Q: What does PET-MAD, on structures that it relaxed and DFT didn't give for the (100) surface of PbCeV2O8 (space group #119) (remark: on (100), nearest to O)?
A: The dissociation barrier of adsorbed CH$_4$ (MLIP, on MLIP-relaxed structures) is 0.53 eV, the CH$_4$ dissociation TS energy from a machine-learning potential on structures it optimized is -0.05 eV and the dissociative adsorption energy of CH$_4$ with fragments on neighboring sites, relaxed and evaluated with a machine-learned potential is -0.10 eV.